monoclinic ZrO2, H_i-H_i complex, charge +1, spin 1/2, about C1 symmetry, nucleus: Zr with 7 O at 2.05 to 2.29 Å, 3.32 Å from the atom with the most spin / r2SCAN on HSE06 geometries (remark: hardly checked against measurements for such a metal; this charge is never the stable one; much of the isotropic part may be the PAW potential's error; the isotropic part is numerically unsure by about 3 MHz; the orbital term is left out, and may be large; the isotropic part lacks core polarization; in a test radical the isotropic part was over 25% off the all-electron value) / isotropic hyperfine parameter a for zirconium-91 8.97 MHz